{"formula": "ZrI3 on the Al-terminated (110) surface of D0₂₃ ZrAl3", "xc": "rev-vdW-DF2", "remark": "this method missed its lab check on binding energies", "harmonic ΔG_ads at 200 °C, 10 Pa [eV]": -2.03, "harmonic ΔG_ads at 300 °C, 10 Pa [eV]": -1.75, "harmonic ΔG_ads at 400 °C, 10 Pa [eV]": -1.48}
{"formula": "IrF3 on Ir(100)", "xc": "RPBE//rev-vdW-DF2", "remark": "the same calculation in rev-vdW-DF2 missed its lab check on binding energies", "harmonic ΔG_ads at 200 °C, 10 Pa [eV]": -1.88, "harmonic ΔG_ads at 300 °C, 10 Pa [eV]": -1.60, "harmonic ΔG_ads at 400 °C, 10 Pa [eV]": -1.31}
{"formula": "Ru(dmpd)2 adsorbed on Ru(0001)", "case": "dmpd: 2,4-dimethylpentadienyl", "xc": "r2SCAN+rVV10//rev-vdW-DF2", "remark": "the same calculation in rev-vdW-DF2 missed its lab check on binding energies", "harmonic ΔG_ads at 200 °C, 10 Pa [eV]": -0.71, "harmonic ΔG_ads at 300 °C, 10 Pa [eV]": -0.43, "harmonic ΔG_ads at 400 °C, 10 Pa [eV]": -0.16}
{"formula": "EtCpH adsorbed on Al-terminated NiAl(100)", "case": "EtCpH: 1-ethylcyclopentadiene", "xc": "rev-vdW-DF2", "remark": "this method missed its lab check on binding energies", "harmonic ΔG_ads at 200 °C, 10 Pa [eV]": -1.27, "harmonic ΔG_ads at 300 °C, 10 Pa [eV]": -0.96, "harmonic ΔG_ads at 400 °C, 10 Pa [eV]": -0.65}
{"formula": "AlH2(iPr-amd) adsorbed on Al-terminated θ-CuAl2(001)", "case": "iPr-amd: N,N'-diisopropylacetamidinate", "xc": "optB88-vdW//rev-vdW-DF2", "remark": "the same calculation in rev-vdW-DF2 missed its lab check on binding energies", "harmonic ΔG_ads at 200 °C, 10 Pa [eV]": -0.23, "harmonic ΔG_ads at 300 °C, 10 Pa [eV]": 0.13}
{"formula": "SiH2F2 adsorbed on the Si-terminated HfSi(210) surface (b < c < a)", "xc": "r2SCAN+rVV10//rev-vdW-DF2", "remark": "the same calculation in rev-vdW-DF2 missed its lab check on binding energies; some starts fell apart, so it may be short-lived", "harmonic ΔG_ads at 200 °C, 10 Pa [eV]": -0.24, "harmonic ΔG_ads at 300 °C, 10 Pa [eV]": 0.02, "harmonic ΔG_ads at 400 °C, 10 Pa [eV]": 0.27}
{"formula": "1,3-cyclohexadiene adsorbed on Pt(111)", "case": "chd: 1,3-cyclohexadiene", "xc": "rev-vdW-DF2", "remark": "this method missed its lab check on binding energies", "harmonic ΔG_ads at 200 °C, 10 Pa [eV]": -1.00, "harmonic ΔG_ads at 300 °C, 10 Pa [eV]": -0.71, "harmonic ΔG_ads at 400 °C, 10 Pa [eV]": -0.41}
{"formula": "surface-bound SiHBr3 on silicon-terminated Mo5Si3(110)", "xc": "rev-vdW-DF2", "remark": "this method missed its lab check on binding energies", "harmonic ΔG_ads at 200 °C, 10 Pa [eV]": 0.73, "harmonic ΔG_ads at 300 °C, 10 Pa [eV]": 0.98, "harmonic ΔG_ads at 400 °C, 10 Pa [eV]": 1.23}